hcp Ru (11-29)[1-100] symmetric tilt boundary | r2SCAN | shortest ruthenium-ruthenium distance: 2.37 angstrom
RuAl [Pm-3m, no. 221], compressive loading in the [110] direction, uniaxial stress state | r2SCAN (remark: run without spin, though a magnetic state lies lower at the highest stress; past the first instability in r2SCAN) | shortest interatomic distance d(Ru–Ru) at the highest stress for pairs that were neighbours before straining: 2.84 angstrom | longest Ru–Ru bond length at peak stress (bonds as defined in the unstrained crystal): 3.25 angstrom | shortest interatomic distance d(Al–Al) at the highest stress for pairs that were neighbours before straining: 2.84 angstrom | longest Al–Al bond length at peak stress (bonds as defined in the unstrained crystal): 3.25 angstrom | shortest Ru–Al bond length at peak stress among bonds present in the unstrained crystal: 2.44 angstrom | d_max(Ru–Al) at peak stress over pairs that are neighbors at zero strain: 2.72 angstrom